PW6B95-D3(BJ)//ωB97X-D3(BJ) gives the gas-phase ligand exchange MoH2Cp2 + AlCl3 → MoH2CpCl + AlCpCl2 (remark: not checked against measurements) a relative enthalpy ΔH of the singlet TS in step 1 of 2 at 298 K (separated reactants as zero) of 39.8 kJ/mol.

PW6B95-D3(BJ)//ωB97X-D3(BJ) predicts that the gas-phase ligand exchange MoOCl4 + AlH(CH3)2 → MoH(O)Cl3 + Al(CH3)2Cl (remark: not checked against measurements; a lower saddle may exist) has a relative enthalpy ΔH of the singlet TS in step 2 of 2 at 298 K (separated reactants as zero) of -114.1 kJ/mol.

ωB97M-V//ωB97X-D3(BJ) gives the gas-phase protolysis Ru(EtCp)(dmpd) + HI → Ru(EtCp)I + Hdmpd (Hdmpd: 2,4-dimethyl-1,3-pentadiene, dmpd: 2,4-dimethylpentadienyl) (remark: this method missed its lab check on activation energies; a far lower saddle may exist) a relative enthalpy ΔH of the singlet TS in step 2 of 2 at 298 K (separated reactants as zero) of 12.9 kJ/mol.

ωB97M-V//ωB97X-D3(BJ) predicts that the ligand-exchange reaction Ir(acac)(CO)2 + SiCl4 → IrCl(CO)2 + SiCl3OC(CH3)(CHC(CH3)(O)) in the gas phase (acac: acetylacetonate) (remark: not checked against measurements) has a relative enthalpy ΔH of the singlet TS in step 2 of 2 at 298 K (separated reactants as zero) of 44.1 kJ/mol.

r²SCAN-D4//ωB97X-D3(BJ) gives the gas-phase insertion HfF4 + SiH2 → Hf(SiH2F)F3 (remark: the same calculation in ωB97M-V missed its lab check on activation energies) a relative enthalpy ΔH of the singlet TS in step 2 of 2 at 298 K (separated reactants as zero) of -124.6 kJ/mol.

r²SCAN-D4//ωB97X-D3(BJ) gives the insertion Al(CH3)2Cl(g) + SiH2(g) → Al(SiH2Cl)(CH3)2(g) (remark: the same calculation in ωB97M-V missed its lab check on activation energies) a relative enthalpy ΔH of the singlet TS in step 2 of 2 at 298 K (separated reactants as zero) of -164.2 kJ/mol.

r²SCAN-D4//ωB97X-D3(BJ) predicts that the gas-phase formation of RuHCl3 and BH2Cl from RuCl4 and BH3 via ligand exchange (remark: not checked against measurements; a ground state's spin is unsure) has a relative enthalpy ΔH of the singlet TS in step 2 of 2 at 298 K (separated reactants as zero) of -104.8 kJ/mol.

CCSD(T)//ωB97X-D3(BJ) predicts that the reaction of MoO2I2 with N2H4 to form MoO2(NH2NH)I and HI in the gas phase (remark: the same calculation in ωB97M-V missed its lab check on activation energies; its basis overbinds saddles with such heavy atoms, so the barrier is probably too low) has a relative enthalpy ΔH of the singlet TS in step 1 of 2 at 298 K (separated reactants as zero) of 0.0 kJ/mol.

ωB97M-V//ωB97X-D3(BJ) predicts that the ligand-exchange reaction Ir(acac)(CO)2 + SiH2Cl2 → IrCl(CO)2 + SiH2ClOC(CH3)(CHC(CH3)(O)) in the gas phase (acac: acetylacetonate) (remark: not checked against measurements) has a relative enthalpy ΔH of the singlet TS in step 1 of 2 at 298 K (separated reactants as zero) of 77.6 kJ/mol.

r²SCAN-D4//ωB97X-D3(BJ) gives the gas-phase oxidative addition Rh(CH2CHCH2)(CO)2 + H2 → RhH2(CH2CHCH2)(CO)2 (remark: the same calculation in ωB97M-V missed its lab check on activation energies) a relative enthalpy ΔH of the singlet TS in step 2 of 2 at 298 K (separated reactants as zero) of 38.6 kJ/mol.

PBE0-D3(BJ)//ωB97X-D3(BJ) gives the gas-phase ligand exchange SiHCl3 + Al(N(CH3)2)3 → SiCl3N(CH3)2 + AlH(N(CH3)2)2 (remark: not checked against measurements; part of the path wasn't followed, so the barrier may be higher; a far lower saddle may exist) an enthalpy of activation at 298 K measured from the separated reactants along the singlet path of 5.6 kJ/mol.

ωB97M-V//ωB97X-D3(BJ) gives the gas-phase reaction Hf(CH3O)3Cp + Si(NH2)4 → Hf(CH3O)3(NH2) + Si(NH2)3(cyclo[CHCHCHCHCH]) (second reactant: a molecular model of an amino group; surface modeled: silicon nitride) (remark: not checked against measurements; another of the model's groups binds in the highest saddle, which may lie too low) a relative enthalpy ΔH of the singlet TS in step 2 of 2 at 298 K (separated reactants as zero) of 82.8 kJ/mol.